Computed values

| compound | symmetry | system | theory | frequency at 50% cumulative lattice thermal conductivity for 100 nm grains [1/cm] | frequency at 90% cumulative lattice thermal conductivity for 100 nm grains [1/cm] |
|---|---|---|---|---|---|
| clinopyroxene cobalt metagermanate | - | calculated at 300 K | r2SCAN+U | 87 | 226 |
| WAl2O6 | P42/mnm | calculated at 300 K | DFT-r2SCAN | 118 | 348 |
| SrLaAgS3 | P21/m | at 300 K | r2SCAN+rVV10 | 55 | 141 |
| palladium(II) selenite (PdSeO3) | Pnma | calculated at 600 K | DFT-r2SCAN | 62 | 204 |